Calculated properties

Formula; Space group; Case; Functional; Remark; Result
decomposition of surface-bound HCOOH to surface-bound CHOH and O on Ru(0001) already carrying 5.9 O adatoms per nm²; -; lateral cell area: 1.02 nm²; RPBE//rev-vdW-DF2; "the barrier may be too high, as the path starts above the reactants' lowest state; any barrier to entering the layer is left out"; ETS relative to the gas-phase reactant 1.24 eV
HfO₂/SiO₂ dielectric stack on the (001) surface of Si₀.₇₅Ge₀.₂₅ constrained in plane to the Si lattice constant; -; "O atom (bonded to 2 Si at 1.61 to 1.63 Å with an angle of 147°; 2.5 Å from the defect's centre; 1.0 Å into the amorphous SiO2 from the Si0.75Ge0.25/SiO2 interface at the channel's upper face) at an O vacancy with added F (charge +1; at the Si0.75Ge0.25/SiO2 interface at the channel's upper face) in a stack"; r2SCAN ΔSCF on HSE06 geometries; "atoms' shifts narrowly missed their lab check; one small model of the interface; the alloy is an ordered stand-in"; O 1s core-level shift (CLS) referenced to the same atom in the defect-free cell 0.69 eV
C_i near the SiO₂/4H-SiC(1-100) interface; -; 5.1 Å into the amorphous SiO2 from interface 2, bonded to 1 O + 1 Si at charge +2, bonded to 1 O + 2 Si at charge -2, Fermi level at the VBM of 4H-SiC, against graphite; HISS; "one site in one model; includes a wider rearrangement of the stack; its depth differs with its charge; not checked against measurements"; "formation energy of the defect with charge q = -1 8.17 eV; formation energy of the defect with charge q = -2 13.30 eV"
a-InGaZnO (In:Ga:Zn = 1:1:4); -; "O atom (bonded to 1 In, 1 Ga and 2 Zn; 2.95 Å from the defect) at an O vacancy holding two H (charge 0; as two H on metals; the missing O was bonded to 1 In, 1 Ga and 2 Zn; nearest metals Ga at 1.8 Å, Zn at 2.1 Å, In at 2.4 Å, Zn at 2.6 Å and Ga at 3.3 Å)"; HSE06 on r2SCAN geometries; "such values missed their lab check; a learned potential made the glass"; C_Q(¹⁷O) -2.65 MHz
ordered Hf₀.₅Zr₀.₅O₂; Pc; La–Ta complex (La_Zr–Ta_Hf), polar orthorhombic phase, Hf and Zr in alternate (001) planes, charge -1, spin 1/2, about C1 symmetry, nucleus: O with 1 Ta at 2.14 Å, 2 Zr at 2.14 to 2.29 Å and 1 Hf at 2.20 Å, 2.14 Å from the atom with the most spin; HSE06 hybrid DFT; -; "smallest-magnitude principal value of the ¹⁷O hyperfine tensor 4.26 MHz; ¹⁷O HFC principal value Aii (second largest in magnitude) -4.92 MHz; ¹⁷O principal hyperfine coupling constant (largest in magnitude) 5.40 MHz; core correction A1c to the ¹⁷O Fermi-contact hyperfine coupling 1.16 MHz"
In-Zn-O in the amorphous phase (In:Zn at. ratio 5:1); -; "In atom (bonded to 5 O; to 6 O without the defect; 2.18 Å from the defect) at an O vacancy (charge +2; the missing O was bonded to 1 In and 2 Zn; nearest metals In at 2.2 Å, Zn at 2.3 Å, Zn at 2.5 Å, In at 3.2 Å and In at 3.7 Å)"; r2SCAN meta-GGA; "not checked against measurements; a learned potential made the glass; without the cell's charged background, about 0.2 eV higher per unit of positive charge; with the core hole its sign may differ"; "initial-state In 1s binding energy relative to the average for indium in the defect-free film 0.60 eV; initial-state ΔBE(In 1s) vs. the same atom without the defect 0.86 eV"
Si0.5Ge0.5(100)-(2×1), with one H on each dimer atom; -; etch step H2O2(g) → H2O (near the surface, with no covalent bond to it) + O (on a further Ge and its neighbour Si), with the surface's Ge-Si parted (the first reaction of H2O2 near the Si-Si back bond of (*GeH)(*Si)2SiH), near the site: one Si that starts bonded to Si at 2.35, Ge at 2.38, Ge at 2.40 and Ge at 2.41 Å, 1.22 nm² cell; HSE06-D3(BJ)//r2SCAN+rVV10; "its k-points omit Γ, so the gap may be too wide; one random arrangement of the alloy"; "computed band gap of the thin slab before the reaction step, including surface states 2.07 eV; position of the slab's highest filled level prior to reaction, with the vacuum level set to zero -5.27 eV; lowest unoccupied level of the slab relative to the vacuum level before reaction -3.20 eV; computed electronic gap of the thin slab model with surface-bound products, counting surface states 0.62 eV"
the gas-phase dissociative electron attachment e⁻ + Hf(NiPr2)(OMe)3 → Hf(OMe)3 + NiPr2⁻; -; -; ωB97M-V//ωB97X-D3(BJ); not checked against measurements; minimum energy thermochemically required for the reaction at 0 K 3.29 eV
α-Al₂O₃; R-3c; Cl–Y complex (Cl_O–Y_Al), ground-state configuration in each charge state; HSE06 hybrid DFT; "the supercell may bias an open shell's anisotropy; not checked against measurements"; "CTL (+2/+1) referenced to the valence band edge, cell volume changed hydrostatically by -1.5% 0.247 eV; CTL (+2/+1) referenced to the valence band edge, cell volume changed hydrostatically by +1.5% 0.325 eV; Fermi level above EV at which the stable charge state changes between +2 and +1, with -2% biaxial strain in the (001) plane 0.276 eV; Fermi level above EV at which the stable charge state changes between +2 and +1, with +2% biaxial strain in the (001) plane 0.167 eV; CTL (+2/+1) from the valence band edge at -1% strain, [100] uniaxial loading, most favourable orientation 0.304 eV; CTL (+2/+1) from the valence band edge at +1% strain, [100] uniaxial loading, most favourable orientation 0.254 eV"
dissociation of adsorbed WOCl₄ into WCl₄* and O* on Si-terminated WSi₂(112) (tetragonal phase) bearing 3.2 N(CH₃)₂ per nm²; -; lateral cell area: 1.24 nm²; harmonic transition-state theory on r2SCAN+rVV10//rev-vdW-DF2; "the same calculation in rev-vdW-DF2 missed its lab check on clean surfaces' barriers; the barrier may be far too high, as the path may not begin at the reactant's lowest pose; the surface itself rearranges; the path may rise further; only an estimate, as no saddle converged; may be too fast, as any rise to the separated fragments isn't counted"; "log10(kf/s⁻¹) at 200 °C -2.9; log10(kf/s⁻¹) at 300 °C -0.1; log10(kf/s⁻¹) at 400 °C 1.9"
hydroxylated monoclinic HfO₂ (-111) with terminal and bridging OH densities of 2.3 and 2.3 nm⁻² respectively; -; "reaction O-SiH3* + H2O → O-SiH2(OH)* + H2 (co-reactant's ligand exchange; following O-H* + SiH3(NiPr2) → O-SiH3* + HNiPr2; the grafted Si is bonded to two O of the surface), lateral cell size 1.31 nm²"; transition-state theory on rev-vdW-DF2//r2SCAN+rVV10; "r2SCAN+rVV10 missed its lab check on barriers; a higher saddle may lie on the way; the barrier may be largely the molecule's release from another site"; "common logarithm of the reaction rate in s⁻¹ per open site under 1 Torr of reactant gas at 300 °C 4.4; common logarithm of the reaction rate in s⁻¹ per open site under 1 Torr of reactant gas at 400 °C 4.1; log10 k for the surface reaction of the adsorbed reactant (k in s⁻¹, 100 °C) 0.9; log10 k for the surface reaction of the adsorbed reactant (k in s⁻¹, 200 °C) 3.5; log10 k for the surface reaction of the adsorbed reactant (k in s⁻¹, 300 °C) 5.3; log10 k for the surface reaction of the adsorbed reactant (k in s⁻¹, 400 °C) 6.5"
Si; -; N–S complex (N_Si–S_Si), N↑ − N↓ equivalent to 0 μB at q = +1 and 1 μB at q = 0; r2SCAN meta-GGA; "depends on the cell's size; such values missed their lab check"; "energy released on relaxing charge state +1 from the equilibrium geometry of charge state 0 to its own 0.02 eV; Huang–Rhys factor S for relaxation in charge state +1 from the geometry of charge state 0 0.61; ħω_eff, charge state q = +1, along the +1/0 configuration coordinate 27 meV; energy released on relaxing charge state 0 from the equilibrium geometry of charge state +1 to its own 0.02 eV; Huang–Rhys factor S for relaxation in charge state 0 from the geometry of charge state +1 0.58; ħω_eff, charge state q = 0, along the +1/0 configuration coordinate 26 meV"
Ga-Zn-O in the amorphous phase (Ga:Zn at. ratio 2:1); -; "O atom (bonded to 3 Ga; 2.84 Å from the defect) at an O vacancy holding two H (charge 0; as two H on metals; the missing O was bonded to 3 Ga; nearest metals Ga at 1.8 Å, Ga at 2.1 Å, Ga at 2.2 Å, Zn at 3.4 Å and Ga at 3.5 Å)"; HSE06 on r2SCAN geometries; "such values missed their lab check; a learned potential made the glass"; C_Q(¹⁷O) 5.58 MHz
gas-phase silylation Ti(N(CH3)2)2Cl2 + Si2H6 → Ti(N(CH3)2)2(SiH3)Cl + SiH3Cl; -; -; ωB97M-V//ωB97X-D3(BJ); not checked against measurements; enthalpy of the singlet transition state relative to the separated reactants at 298 K 159.7 kJ/mol
β-Si₃N₄; -; H incorporated on the N sublattice (H_N), H_N on the 2c site (3-fold axis), q = -2, relaxed to H_i beside V_N, phonon–carrier scattering neglected, 1e20 cm^-3, directional average; PBEsol (partly with r2SCAN force constants) + T-matrix and Boltzmann transport; "the same calculation in r2SCAN missed its lab check on dopants that give free carriers; the defect's scattering is probably a little low; this method makes the pure crystal's conductivity far too high; rough, as an atom is too loosely held to be harmonic"; "lattice thermal conductivity (T = 300 K, boundary mean free path Λb = 20 nm) 16.2 W m⁻¹ K⁻¹; lattice thermal conductivity (T = 300 K, boundary mean free path Λb = 100 nm) 30.7 W m⁻¹ K⁻¹; lattice thermal conductivity (T = 300 K, boundary mean free path Λb = 1000 nm) 53.0 W m⁻¹ K⁻¹"
ZnO(10-10) (wurtzite, clean surface); -; "C atom (in CH3; bonded to 3 H, and to Zn of the surface) of the adsorbed product of the step InMe3 → InMe2* + Me*, surface coverage 0.75 nm⁻²"; PBEsol ΔSCF on r2SCAN+rVV10 geometries; "not checked against measurements; the product may have lower forms"; EB(C 1s) − EB(C 1s, C bonded to 3 H and In in gas-phase InMe3) -1.47 eV
epitaxial Al₀.₂₅Ga₀.₇₅N on GaN(0001) with no misfit strain relaxation; -; "Ga atom (bonded to 3 N at 1.94 Å; 2.0 Å from the defect's centre; 6.1 Å into the Al0.25Ga0.75N from the interface at the N face (000-1) of GaN) at an N vacancy (charge +1; 6.1 Å into the Al0.25Ga0.75N from the interface at the Ga face (0001) of GaN) in a stack"; HSE06 ΔSCF; "atoms' shifts narrowly missed their lab check; one small model of the interface; the alloy is an ordered stand-in; includes this model's interface dipole"; Ga 2p CLS vs. the mean BE in the defect-free GaN interior 0.67 eV
Ta substituting for Si at the coincidence interface of Si-terminated CoSi2(111) with β-Si3N4(0001); -; most stable site, one solute atom per 0.49 nm², matched at 4:1 surface cells, rotated by 0°, Si3N4 strained by -1.2% and -1.2%; r2SCAN meta-GGA; an idealized interface, with no sites tried inside the Si3N4; "d_min(Ta-N) at the Ta solute 1.96 Å; d_min(Ta-Co) at the Ta solute 2.36 Å; d_min(Ta-Si) at the Ta solute 2.60 Å; Bader charge of solute Ta 1.60 e; Hirshfeld magnetic moment of the Ta solute 0.00 μ_B; Voronoi atomic volume of segregated Ta 14.7 Å3"
amorphous Ga2O3; -; "Ga atom (neighbours O at 1.84, 1.86 and 1.87 Å; H at 1.52 Å; nearest metal Ga at 3.18 Å; 1.52 Å from the defect) at an O vacancy holding two H (charge 0; as two H on metals; the missing O was bonded to 3 Ga; nearest metals Ga at 1.9 Å, Ga at 2.2 Å, Ga at 2.6 Å, Ga at 2.7 Å and Ga at 2.9 Å)"; r2SCAN ΔSCF; "not checked against measurements; a learned potential made the glass"; ΔBE(Ga 2p) relative to the Ga mean in the defect-free film -0.62 eV
GaN; -; Zn–Zn complex (Zn_Ga–Zn_Ga), charge 0, spin 1, about Cs symmetry, nucleus: Ga with 4 N at 1.92 to 1.95 Å, 3.7 Å from the atom with the most spin, mean of 2 alike; HSE06 hybrid DFT; "probably depends on the cell's size; the isotropic part lacks core polarization"; "isotropic hyperfine parameter a(⁶⁹Ga) -24.2 MHz; b(⁶⁹Ga) (axial hf term, A∥ = a + 2b) 0.56 MHz"
TaF₅* + NH₃* formation from Ta(NH₃)F₅* on the (10-11) plane of ε-TaN with a terminating N layer; -; -; harmonic transition-state theory on RPBE//rev-vdW-DF2; -; "log10(kf/s⁻¹) at 200 °C 8.8; log10(kf/s⁻¹) at 300 °C 9.8; log10(kf/s⁻¹) at 400 °C 10.6; log10 of the reverse rate constant in s⁻¹ at 300 °C, per site at unit coverages 4.6"
the aqueous cleavage of the Si-O bond of SiF3-OZr(OH)3 (a cluster model of a silicate of Zr) by water (helped by H3PO4); -; 3 further explicit waters, etchant at 1 mol/L, associative path; ωB97M-V/C-PCM//B3LYP-D4; "this method missed its lab check; the change with temperature is unreliable; the metal has fewer neighbors than in many solids, so may react far more easily than its film; the metal may hold too few waters; forms with a further bridge, which can be much lower, were left out"; "log10 of the per-bond transition state theory rate in s⁻¹ at 80 °C in 1 M etchant 7.4; log10 of the per-bond transition state theory rate in s⁻¹ at 160 °C in 1 M etchant 8.4"
IrF₆* → IrF₅* + F* on Ir(211) precovered with 6.4 CH₃/nm²; -; lateral cell area: 1.09 nm²; optB88-vdW//rev-vdW-DF2; the same calculation in rev-vdW-DF2 missed its lab check on clean surfaces' barriers; "activation energy (Ea) relative to the adsorbed reactant state 0.34 eV; ETS relative to the gas-phase reactant -2.38 eV"
gaseous Hf(NMe2)3(OEt); -; name: tris(dimethylamido)(ethoxo)hafnium; G0W0@ωB97X-D3(BJ)//ωB97X-D3(BJ); not checked against measurements; "ionization energy of occupied level 7, counted from the highest, degenerate levels grouped 13.6 eV; ionization energy of occupied level 8, counted from the highest, degenerate levels grouped 14.1 eV; ionization energy of occupied level 9, counted from the highest, degenerate levels grouped 14.8 eV; ionization energy of occupied level 10, counted from the highest, degenerate levels grouped 15.2 eV; ionization energy of occupied level 11, counted from the highest, degenerate levels grouped 15.3 eV; ionization energy of occupied level 12, counted from the highest, degenerate levels grouped 15.5 eV"
Cu₂O; Pn-3m; N incorporated on the O sublattice (N_O), N↑ − N↓ equivalent to 2 μB at q = +1 and 1 μB at q = 0; HISS; -; "ΔQ (+1/0) 3.06 amu^½ Å; maximum atomic displacement between charge states +1 and 0 0.17 Å"
In-Ga-O in the amorphous phase (In:Ga at. ratio 1:2); -; In atom (bonded to 5 O at 2.05 to 2.25 Å), defect-free quenched configuration #4; r2SCAN with semicore states; "such values missed their lab check, which had only other elements; a learned potential made the glass"; nuclear quadrupole interaction constant C_Q(¹¹⁵In) -170 MHz
W₂C; P-31m; Snᵢ diffusion; RPBE on r2SCAN geometries; "not checked against measurements; a lower, disordered structure isn't counted"; "in-plane migration barrier, (001) plane 0.79 eV; migration energy for three-dimensional diffusion 2.24 eV; transition-state solution energy of Sn, highest saddle, vs. elemental bulk Sn 8.99 eV"
Pt(CH₂CHCH₂)(ads) → Pt(ads) + CH₂CHCH₂(ads) on Pt(111); -; -; RPBE//rev-vdW-DF2; -; activation energy (Ea) relative to the adsorbed reactant state 1.02 eV
Ga-Zn-O in the amorphous phase (Ga:Zn at. ratio 5:1); -; "O atom (bonded to 2 Ga and 1 Zn; 3.73 Å from the defect) at an O vacancy (charge 0; the missing O was bonded to 3 Ga; nearest metals Ga at 1.5 Å, Ga at 1.6 Å, Ga at 2.1 Å, Ga at 3.6 Å and Ga at 3.7 Å)"; r2SCAN meta-GGA; "such values missed their lab check; a learned potential made the glass"; "C_Q(¹⁷O) 4.83 MHz; quadrupolar asymmetry 0.37"
rutile TiO₂; -; vanadium incorporated on the Ti sublattice, N↑ − N↓ equivalent to 1 μB at q = 0 and 2 μB at q = -1; r2SCAN + one-dimensional multiphonon theory with HSE06 coupling; "depends on the cell's size; from an extrapolated curve; such values missed their lab check badly, and real capture can be far faster"; electron-capture cross section of the 0 charge state at 300 K, direct multiphonon process 2.6e-16 cm²
Mg at the Σ13 (431)[-111] symmetric tilt grain boundary in fcc Cu; -; one solute atom per 0.98 nm²; GGA-PBEsol; only its sign in r2SCAN was checked against measurements; Rice-Wang change in cleavage work per impurity atom (negative when embrittling), impurity left in place on cleavage 0.02 eV
Si2N2O; Cmc21; B on Si's site next to P on Si's site, in its lowest form at each charge; DD-r2SCAN; not checked against measurements; "relaxation volume ΔV_rel of the 0 charge state -7.6 Å3; dE_f/dε for biaxial strain in the (001) plane, tension positive, q = 0 28 meV/%; slope of defect formation energy vs. axial tensile strain, uniaxial stress in the [100] direction, q = 0 -64 meV/%"